DFT results

Crystal  Symmetry  Case  Method  Shortest C-Al distance [Å]  Shortest C-Ti distance [Å]  Distance of C from the nearest ideal Al site [Å]  Length of C's hop [Å]
Ti2AlN  P63/mmc  C migration by the interstitial mechanism, at rest C takes a site of N and pushes that atom out, at the highest saddle for diffusion within the (001) plane, C next to 3 Al and 2 Ti  r²SCAN  1.93  2.24  1.50  1.93